Calculated properties

OH- and H-covered GaAs(110), each outermost Ga bearing one OH and each outermost As one H, reaction O-H* + ZnEt2 → O-ZnEt* + C2H6 (first ligand exchange), in-plane supercell area 1.35 nm²
functional: transition-state theory on RPBE//r2SCAN+rVV10
remark: r2SCAN+rVV10 missed its lab check on barriers
log10 of the reaction rate per free site in s⁻¹ from the gas at 1 Torr and 100 °C: -17.3
log10 of the reaction rate per free site in s⁻¹ from the gas at 1 Torr and 200 °C: -13.8
log10 of the reaction rate per free site in s⁻¹ from the gas at 1 Torr and 300 °C: -11.5
log10 of the reaction rate per free site in s⁻¹ from the gas at 1 Torr and 400 °C: -9.9

otherwise H-covered diamond(001)-2×1, reaction H(g) + CH3* → CH4(g) (abstraction by a radical) at a surface C atom, a neighbouring C bears H, 1.01 nm² cell
functional: transition-state theory on rev-vdW-DF2//r2SCAN+rVV10
remark: r2SCAN+rVV10 missed its lab check on barriers
log10 of the reaction rate per free site in s⁻¹ from the gas at 1 Torr and 700 °C: 0.0
log10 of the reaction rate per free site in s⁻¹ from the gas at 1 Torr and 900 °C: 1.0
log10 of the reaction rate per free site in s⁻¹ from the gas at 1 Torr and 1100 °C: 1.7

H-Ge(111) surface with each top Ge atom singly terminated, etch step (*Ge)GeCl3 + H2O(g) → *GeH + GeCl3(OH)(g) (H2O breaking the last Ge-Ge back bond), A_cell = 1.25 nm²
functional: transition-state theory on HSE06-D3(BJ)//r2SCAN+rVV10
remark: r2SCAN+rVV10 missed its lab check on barriers
log10 of the reaction rate per free site in s⁻¹ from the gas phase at 1 Torr and 25 °C: -34.3
log10 of the reaction rate per free site in s⁻¹ from the gas phase at 1 Torr and 250 °C: -18.6
log10 of the reaction rate per free site in s⁻¹ from the gas phase at 1 Torr and 600 °C: -10.1
log₁₀[k(25 °C)/s⁻¹] for reaction from the adsorbed complex: -28.8
log₁₀[k(250 °C)/s⁻¹] for reaction from the adsorbed complex: -11.8

α-cristobalite SiO2(101) with 4.9 NH2 per nm², etch step (*O)3Si(NH2) + HCl(g) → (*O)2SiCl(NH2) + *OH (HCl breaking the Si-O back bond), 1.63 nm² cell
functional: transition-state theory on RPBE//r2SCAN+rVV10
remark: r2SCAN+rVV10 missed its lab check on barriers; a higher saddle may lie on the way; the surface is metastable, as it has a lower form
log10 of the reaction rate per free site in s⁻¹ from the gas phase at 1 Torr and 25 °C: -26.8
log10 of the reaction rate per free site in s⁻¹ from the gas phase at 1 Torr and 250 °C: -14.4
log10 of the reaction rate per free site in s⁻¹ from the gas phase at 1 Torr and 600 °C: -7.8